First-principles data

Crystal; Symmetry; Case; Functional; Result
Sn2Ge2SeTe3; No. 8; +0.8% uniaxial strain along [001]; GGA-PBE; "elastic strain energy 0.149 meV per atom; applied uniaxial stress (σ > 0 for tension) 0.200 GPa"
marcasite FeS2; No. 58; +1% biaxial strain in the (001) plane; PET-OMAD-S (machine-learned potential); "elastic strain energy 2.971 meV per atom; avg. in-plane stress (+ = tension) 3.615 GPa"
Ti3V2CN4; No. 160; +5.4% shear strain between [0001] and [1-100]; GFN1-xTB (tight binding); "elastic strain energy 8.078 meV per atom; shearing stress 5.598 GPa"
Ge3N4; No. 159; +4.5% biaxial strain in the (0001) plane, other dimensions held; PET-MAD-S 1.6 (machine-learned potential); "elastic strain energy 60.95 meV per atom; avg. in-plane stress (+ = tension) 15.98 GPa"
GeSi11C2; No. 160; +1.2% biaxial strain in the (0001) plane; PET-OMat-S (machine-learned potential); "elastic strain energy 2.997 meV per atom; avg. in-plane stress (+ = tension) 2.226 GPa"
hexagonal LaCl3; No. 176; -2.4% biaxial strain in the (0001) plane; GGA-PBE; "elastic strain energy 4.095 meV per atom; avg. in-plane stress (+ = tension) -1.034 GPa"
ZrSi3O8; No. 115; +3% biaxial strain in the (001) plane, other dimensions held; rigid-ion Morse (force field); "elastic strain energy 24.50 meV per atom; avg. in-plane stress (+ = tension) 6.044 GPa"
CoNbS4; -; freestanding sheet, +1.5% uniaxial strain along a shortest lattice vector, other dimensions held; GGA-PBE; "elastic strain energy 1.815 meV per atom; in-plane uniaxial stress (+ tensile, − compressive) 1.449 N/m"
δ-Pd2Al3; No. 164; +3% biaxial strain in the (11-20) plane, other dimensions held; PET-OMat-S (machine-learned potential); "elastic strain energy 24.86 meV per atom; avg. in-plane stress (+ = tension) 7.598 GPa"
Cd4HgTe5; No. 160; -1.6% biaxial strain in the (0001) plane; revPBE; "elastic strain energy 3.564 meV per atom; avg. in-plane stress (+ = tension) -0.924 GPa"
Ag3In3SnSb; No. 25; +2.4% uniaxial strain along [010], other dimensions held; MACE-MPA-0 (machine-learned potential); "elastic strain energy 2.244 meV per atom; applied uniaxial stress (σ > 0 for tension) 1.137 GPa"
Mg2GeSnO6; No. 9; +0.5% biaxial strain in the (100) plane; MACE-MPA-0 (machine-learned potential); "elastic strain energy 0.298 meV per atom; avg. in-plane stress (+ = tension) 0.722 GPa"
Cd4ZnHgTe6; Pm; +0.75% uniaxial strain along [010]; Stillinger-Weber (force field); "elastic strain energy 0.311 meV per atom; applied uniaxial stress (σ > 0 for tension) 0.414 GPa"
2H-WSSe; -; +4.5% shear strain between [1-100] and [11-20]; r2SCAN+rVV10; "elastic strain energy 10.87 meV per atom; shearing stress 3.981 GPa"
Pb4SSe3; No. 166; +2% uniaxial strain along [11-20], other dimensions held; GFN1-xTB (tight binding); "elastic strain energy 5.016 meV per atom; applied uniaxial stress (σ > 0 for tension) 3.181 GPa"
RbYCdN2; No. 16; +1.2% biaxial strain in the (100) plane; GGA-PBEsol; "elastic strain energy 1.862 meV per atom; avg. in-plane stress (+ = tension) 1.082 GPa"
cotunnite HfO2; Pnma; +2% biaxial strain in the (010) plane; GGA-PBE; "elastic strain energy 11.10 meV per atom; avg. in-plane stress (+ = tension) 8.938 GPa"
NiFe; No. 123; +6.75% shear strain between [001] and [110]; MEAM (force field); "elastic strain energy 14.39 meV per atom; shearing stress 6.061 GPa"
cubic CsSnBr3; Pm-3m; +2% uniaxial strain along [110], other dimensions held; PET-OMat-S (machine-learned potential); "elastic strain energy 1.478 meV per atom; applied uniaxial stress (σ > 0 for tension) 0.567 GPa"
α-Si3N4; -; -0.5% biaxial strain in the (11-20) plane; GFN1-xTB (tight binding); "elastic strain energy 0.591 meV per atom; avg. in-plane stress (+ = tension) -1.710 GPa"
SnSiO4; No. 65; +1% uniaxial strain along [100]; rigid-ion Morse (force field); "elastic strain energy 0.962 meV per atom; applied uniaxial stress (σ > 0 for tension) 3.039 GPa"
CrFeB8; No. 10; +2.4% biaxial strain in the (001) plane, other dimensions held; MACE-MPA-0 (machine-learned potential); "elastic strain energy 14.72 meV per atom; avg. in-plane stress (+ = tension) 12.74 GPa"
LiBGeO4; No. 82; +1.2% biaxial strain in the (001) plane; r2SCAN+D3(BJ); "elastic strain energy 1.223 meV per atom; avg. in-plane stress (+ = tension) 1.658 GPa"
PtNi3GeSi3; Pm; +1.2% biaxial strain in the (001) plane; MACE-MPA-0 (machine-learned potential); "elastic strain energy 2.546 meV per atom; avg. in-plane stress (+ = tension) 2.517 GPa"
HfZr2N3; No. 12; +4.5% shear strain between [100] and [010]; PET-OMat-S (machine-learned potential); "elastic strain energy 10.01 meV per atom; shearing stress 6.040 GPa"
MoReS4; -; freestanding sheet, -0.8% biaxial strain in its plane; CHGNet 0.3.0 (machine-learned potential); "elastic strain energy 1.466 meV per atom; mean normal membrane stress (tension positive) -0.985 N/m"
Ba3SrNb2O9; No. 194; -2.25% biaxial strain in the (0001) plane; PET-OMat-S+D3(BJ) (machine-learned potential); "elastic strain energy 9.503 meV per atom; avg. in-plane stress (+ = tension) -4.134 GPa"
SnO2; No. 186; +3% biaxial strain in the (0001) plane; PBE+D3(BJ); "elastic strain energy 23.30 meV per atom; avg. in-plane stress (+ = tension) 9.114 GPa"
CoNi2Al3; No. 123; +4.5% shear strain between [100] and [001]; PET-MAD-S 1.6 (machine-learned potential); "elastic strain energy 10.25 meV per atom; shearing stress 6.314 GPa"
beta-SiC; -; +4.5% biaxial strain in the (001) plane; PET-OMat-S (machine-learned potential); "elastic strain energy 50.85 meV per atom; avg. in-plane stress (+ = tension) 16.23 GPa"
SnSi3Ge4; I-42m; +2.4% shear strain between [001] and [110]; GGA-PBE; "elastic strain energy 2.465 meV per atom; shearing stress 1.379 GPa"
La2Ti2O7; Cmc21; +3% biaxial strain in the (001) plane, other dimensions held; GGA-PBEsol; "elastic strain energy 22.49 meV per atom; avg. in-plane stress (+ = tension) 8.971 GPa"